Formula  Symmetry  Method  Formation energy [eV atom⁻¹]
cesium potassium zinc phosphide CsKZn2P2  P-3m1  PET-OMat-S (machine-learned potential)  -0.44